Simulation summary

r²SCAN+rVV10 run on Al₂SiTe [Pna2₁] finished: bulk modulus B = 59 GPa
r²SCAN+rVV10 run on AlLa₃S₆ [Cmc2₁] finished: bulk modulus B = 64 GPa
r2SCAN meta-GGA run on AlMgY₃ [P4₂nm] finished: bulk modulus B = 51 GPa
r2SCAN meta-GGA run on Se₂Yb [P4/nmm] finished: bulk modulus B = 66 GPa